Simulation summary

a free-standing (110) film of 8 cation layers cut from monoclinic (P21/c) ZrO2, with 2 H2O taken up on each face per 39 Å² cell | r2SCAN+rVV10 (remark: not checked against measurements; sensitive to the arrangement of H; the k-mesh can miss a band edge) | E_ea relative to the bulk conduction-band edge (mean of both sides): 1.70 eV
a free-standing (001) film of 6 cation layers cut from polar orthorhombic (Pca21) Hf0.5Zr0.5O2, polar axis c, Hf and Zr in alternate planes, with 1 × (OH⁻ added on the positive face and H⁺ added on the negative face) per 26 Å² cell | HSE06 on r2SCAN+rVV10 geometries (remark: not checked against measurements; sensitive to the arrangement of H; the k-mesh can miss a band edge) | EA (bulk band edge, positive polar face): 1.85 eV | electron affinity from the bulk CBM at the negative polar surface: 1.65 eV
unsupported 8-cation-layer (101) slab cleaved from ferroelectric o-HfO2 (Pca21), polar axis c, with 3 × (O added as a peroxide) on each face per 36 Å² cell | one-shot HSE06 on r2SCAN+rVV10 orbitals and geometries (remark: not checked against measurements; it may have no barrier to the lower form; only metastable; the k-mesh can miss a band edge) | EA (bulk band edge, positive polar face): 1.15 eV | electron affinity from the bulk CBM at the negative polar surface: 4.02 eV